Simulation summary

lanthanum silver magnesium selenide (LaAgMgSe₃) in Pnma | r2SCAN+rVV10 | ρ 5.92 g/cm^3 | ΔE vs. competing phases 48 meV atom⁻¹ | E_coh per atom 4.35 eV per atom
manganese indium oxide (Mn₃In₅O₁₂) in P6̄m2 | r2SCAN meta-GGA | K_0 184 GPa
magnesium chromium nitride (MgCrN₂) in R3̄m | DFT (PBEsol) | shear modulus of elasticity 158 GPa | tensile modulus 381 GPa
Ti6CuGa in Pmm2 | r2SCAN meta-GGA | cell volume per atom 16.1 Å3/atom
yttrium tantalum palladium sulfide (Y₂TaPdS₆) in P2₁/c | r2SCAN+rVV10 | net magnetization 0.00 Bohr magnetons per atom
NiY₂SiO₆ in P2₁ | r2SCAN+U | calculated band gap 3.11 eV
ZrMoO5 in I4/mmm | r2SCAN+rVV10 | ρ 4.50 g/cm^3 | ΔE vs. competing phases 205 meV atom⁻¹ | E_coh per atom 6.37 eV per atom
Zr2Sb2O7 in Cc | r2SCAN meta-GGA | K_0 71 GPa
calcium scandium oxide (Ca₂Sc₂O₅) in P1̄ | r2SCAN meta-GGA | calculated lowest direct bandgap 4.61 eV
Bi2Ni2O5 in I4/mmm | r2SCAN+U+rVV10 | formation enthalpy -0.99 eV per atom
calcium hafnium germanide (CaHfGe₂) in P2₁/m | r2SCAN meta-GGA | formation enthalpy -0.69 eV per atom
barium yttrium sulfide (Ba₂Y₂S₅) in P2₁/m | r2SCAN meta-GGA | cell volume per atom 27.8 Å3/atom
Cs2SiSb2 in Ibam | diffusion Monte Carlo on cohesion (with LDA's fixed nodes) | diffusion Monte Carlo cohesive energy 2.73 eV per atom
Ga2SnVO4 in P-1 | r2SCAN+U+rVV10 | max. atomic moment 1.92 Bohr magnetons | μ_0M 0.00 T | magnitude of the spin polarization at the Fermi level 0.00 % | min(E_non-FM) − E_FM -82 meV per magnetic atom
Co(SO4)F in P-1 | r2SCAN+U+rVV10 | shear modulus of elasticity 36 GPa | tensile modulus 89 GPa
MnFeO₅P in P4₁22 | r2SCAN+U | max. atomic moment 4.14 Bohr magnetons | μ_0M 0.00 T | min(E_non-FM) − E_FM -133.8 meV per magnetic atom